First-principles data

* BeCu3S4 (P-43m): N12 B0 96 GPa
* Ti2ZrMoS8 (P2/m), -0.75% uniaxial strain along [100]: HSE12 largest atomic spin magnetic moment 1.544 Bohr magnetons